According to r²SCAN, La2Ni3 on H-terminated diamond(111) has an interface energy of -0.19 J/m2.
At the r²SCAN level, the CoZn13–Ge(111) interface shows an interface energy of 0.74 J/m2.
According to r²SCAN, the Zr5Si3–ZnO(000-1) interface has an interface energy of -2.89 J/m2.
At the r²SCAN level, the HfGa2–β-Ga2O3(100) interface shows an interface energy of -0.86 J/m2.
According to r²SCAN, Ru2Si on AlN(000-1) has an interface energy of 2.29 J/m2.
At the r²SCAN level, the Na–GaP(110) interface shows an interface energy of -0.14 J/m2.
At the r²SCAN level, the α-FeSi2–diamond(100) interface shows an interface energy of 1.75 J/m2.
According to r²SCAN, Au5Sn on Ga2AsSb(001) has an interface energy of 0.18 J/m2.
At the r²SCAN level, the TaB–AlGaAs2(001) interface shows an interface energy of 2.05 J/m2.
At the r²SCAN level, PdCu on AlN(0001) shows an interface energy of 2.36 J/m2.
According to r²SCAN, the Cu–Ge(100) interface has an interface energy of 1.17 J/m2.
According to r²SCAN, the IrGa–InGaAs2(110) interface has an interface energy of 0.73 J/m2.
According to r²SCAN, the Au2Bi–AlP(001) interface has an interface energy of 0.56 J/m2.
According to r²SCAN, the ZrRu–F-terminated diamond(111) interface has an interface energy of -4.27 J/m2.
At the r²SCAN level, the Sc–3C-SiC(110) interface shows an interface energy of -0.04 J/m2.
According to r²SCAN, the CaGe–Ga2AsSb(110) interface has an interface energy of -0.21 J/m2.
At the r²SCAN level, the HfH2–α-Ga2O3(0001) interface shows an interface energy of -4.09 J/m2.
At the r²SCAN level, the WRh3–3C-SiC(110) interface shows an interface energy of 1.95 J/m2.
At the r²SCAN level, the W–AlGaSb2(001) interface shows an interface energy of 1.74 J/m2.
At the r²SCAN level, the Pt3Pb–4H-SiC(000-1) interface shows an interface energy of -0.61 J/m2.
According to r²SCAN, the RhSn–α-Ga2O3(11-20) interface has an interface energy of 1.31 J/m2.
According to r²SCAN, the YC2–AlGaAs2(110) interface has an interface energy of -0.25 J/m2.
According to r²SCAN, the ZrZn–SiGe(100) interface has an interface energy of -0.02 J/m2.
According to r²SCAN, the ErSi–GaN(10-10) interface has an interface energy of 1.03 J/m2.
At the r²SCAN level, the ZrNi2Ga–AlSb(001) interface shows an interface energy of 0.43 J/m2.
According to r²SCAN, PdGa5 on Ge(001) has an interface energy of 0.62 J/m2.
According to r²SCAN, Ti3Pt5 on Si(111) has an interface energy of 0.18 J/m2.
At the r²SCAN level, Ca5Ag3 on AlGaAs2(001) shows an interface energy of -1.37 J/m2.
At the r²SCAN level, Ti3SiC2 on InP(001) shows an interface energy of -0.63 J/m2.
At the r²SCAN level, the Na–InP(110) interface shows an interface energy of -0.60 J/m2.
At the r²SCAN level, the TiPdGe–AlGaN2(000-1) interface shows an interface energy of 0.21 J/m2.
According to r²SCAN, the TiN–AlN(0001) interface has an interface energy of 1.29 J/m2.